DFT results

Task: estimate the rigid-ion Morse (force field) result for O6 Sr2 Ti1 Zr1 (No. 87).
Answer: volume 13 Å³/atom

Task: estimate the PBEsol result for Ge1 Si1 Sn1 (No. 12) ((001) in-plane biaxial strain of +0.5%).
Answer: volume 25 Å³/atom